Calculated properties

crystal & symmetry & system & method & remark & energy of formation [eV] \\
\hline
vacancy-ordered double perovskite Cs$_2$TeBr$_6$ & - & neutral V$_{\mathrm{Br}}$ defect, 36-atom supercell, referenced to the pure elements & r2SCAN meta-GGA & - & 1.70 \\
Au$_4$Ag & No. 139 & neutral V$_{\mathrm{Au}}$ defect (next to 12 Au), 25-atom supercell, Ag-rich conditions & DFT (PBEsol) & - & 0.60 \\
Zr$_3$Ti$_4$NiSi$_8$ & No. 6 & neutral V$_{\mathrm{Si}}$ defect (site 1 of 8), 32-atom supercell, referenced to the pure elements & PET-OMat-S (machine-learned potential) & - & 2.46 \\
Rh$_4$ZnGe$_2$ & No. 123 & neutral N$_{\mathrm{i}}$ defect, 28-atom supercell, referenced to the pure elements & r2SCAN meta-GGA & doubtful & 2.49 \\